First-principles data

According to PBEsol (partly with r2SCAN force constants) + T-matrix, a Cu dopant on an In site in bixbyite indium oxide in Ia-3 (S6-symmetric In site, neutral, 2 unpaired electrons) (remark: not checked against measurements; leaves out scattering by the defect's spin or reorientation) has a frequency of the lowest phonon-scattering resonance, sharp or broad, determined from scattering phase shifts of 4.5 THz. According to ωB97M-V/C-PCM//B3LYP-D4, the aqueous cleavage of the Nb-O bond of NbO(OH)2-ONbO(OH)2 (a cluster model of Nb2O5) by acid hydrolysis with H3O⁺ (3 further explicit waters, etchant at 1 mol/L, hydrolysis) (remark: this method missed its lab check; the change with temperature is unreliable; the metal has fewer neighbors than in many solids, so may react far more easily than its film; the metal may hold too few waters; ωB97M-V's barriers on metals are below measured ones; forms with a further bridge, which can be much lower, were left out) has a decadic logarithm of the Eyring–Polanyi rate per bond in s⁻¹ at 80 °C with etchant at 1 mol dm⁻³ of 8.1 and a decadic logarithm of the Eyring–Polanyi rate per bond in s⁻¹ at 160 °C with etchant at 1 mol dm⁻³ of 9.1. According to r²SCAN, an H atom (neighbours In at 1.82 Å (which has 4 O), In at 1.93 Å (5 O); nearest O at 2.64 and 2.68 Å) at an O vacancy with one H 3.9 Å away (charge +1; as H on metal; the missing O was bonded to 1 In and 3 Zn; the metals nearest to the vacant site are Zn at 2.0 Å, Zn at 2.1 Å, Zn at 2.4 Å, In at 2.5 Å and In at 3.0 Å) in amorphous indium gallium zinc oxide with an atomic ratio of In:Ga:Zn = 3:1:1 (remark: such values missed their lab check, which had only other elements; a learned potential made the glass) has a C_Q (e²qQ/h) of ²H of 0.062 MHz and an asymmetry parameter η of the electric field gradient tensor of 0.25. At the r²SCAN level, an extra Ag atom in OSG (SiCOH) in which one quarter of the bridges are CH2 (charge -1, Fermi level at mid-gap, mean over cells' lowest sites) (remark: not checked against measurements; the glass is a bond-switching model) shows a dissolution energy relative to bulk Ag of 3.14 eV and a solution energy relative to a free Ag atom of 0.27 eV. According to transition-state theory on RPBE//r2SCAN+rVV10, the reaction H(g) + Cl* → HCl(g) (abstraction by a radical) at a surface Sn atom next to Ge on Ge(001) surface with a 2×1 surface unit cell and Cl termination (2.56 nm² cell) (remark: r2SCAN+rVV10 missed its lab check on barriers) has a log10 of the gas-surface reaction rate in s⁻¹ per free site at a reactant gas pressure of 1 Torr and 300 °C of 5.4 and a log10 of the gas-surface reaction rate in s⁻¹ per free site at a reactant gas pressure of 1 Torr and 400 °C of 5.5. At the rev-vdW-DF2 level, H2* on Al/Rh-terminated RhAl(110) precovered with 15.8 Al*/nm² (1.01 nm² cell) (remark: this method missed its lab check on clean surfaces; it may split as it lands; it binds differently on the clean surface) shows an adsorption energy penalty vs. the clean surface (positive = weaker binding) of 0.47 eV. At the HSE level, the S-Mn pair (S_N–Mn_Ga) in wurtzite gallium nitride in P63mc (net spin 4 μB at charge +1 and 5 μB at charge 0, in a metastable form at charge +1) shows a generalised configuration coordinate offset ΔQ between the +1 and 0 charge states of 1.58 amu^½ Å and a largest atomic displacement between the +1 and 0 charge states of 0.17 angstrom. According to LAK on r2SCAN geometries, a Zn atom (bonded to 4 O; 3.38 Å from the defect) at an O vacancy holding one H (charge +1; as H on metal; the missing O was bonded to 4 Zn; nearest metals Zn at 1.8 Å, Zn at 1.8 Å, Zn at 2.0 Å, Zn at 2.4 Å and Zn at 3.1 Å) in amorphous oxide of In and Zn in the atomic ratio 1:2 (remark: such values missed their lab check; a learned potential made the glass) has a QCC C_Q for Zn-67 of -6.1 MHz.